DFT results

Formula; Space group; System; Theory; Remark; Result
ceria (CeO2); -; ruthenium interstitial (Ru_i); DFT-HSE06; "a lower state may be missing; less sure for a partly filled d or f shell; r2SCAN misplaces the host's 4f levels; a charge may not be stable; the host's gap may be too narrow; this method missed its lab check"; "transition level above valence band (+4/+3) 2.10 eV; transition level below conduction band (+4/+3) 1.53 eV; transition level above valence band (+3/+2) 2.23 eV; transition level below conduction band (+3/+2) 1.40 eV"
wurtzite GaN; P63mc; Si on N's site, net spin 0 μB at charge +3 and 1 μB at charge +2; HISS; "it has rearranged away from the named sites; one charge is never the lowest (negative U); the same atoms are lower as another defect; this method missed its lab check"; "transition level above valence band (+3/+2) 1.83 eV; transition level below conduction band (+3/+2) 2.23 eV"
N_Si defect in a free-standing MoSi2N4 monolayer; -; -; dielectric-dependent range-separated hybrid r²SCAN; such values missed their lab check; "transition level above valence band (+1/0) -0.23 eV; transition level below conduction band (+1/0) 3.08 eV; transition level relative to the vacuum level (+1/0) -6.26 eV; transition level above valence band (0/-1) 1.41 eV; transition level below conduction band (0/-1) 1.44 eV; transition level relative to the vacuum level (0/-1) -4.61 eV"
ZrO2; Pca21; nickel interstitial (Ni_i); DFT-HSE06; "a lower state may be missing; less sure for a partly filled d or f shell; the host's gap may be too narrow; this method missed its lab check"; "transition level above valence band (+1/0) 4.34 eV; transition level below conduction band (+1/0) 1.19 eV; transition level above valence band (0/-2) 4.72 eV; transition level below conduction band (0/-2) 0.81 eV"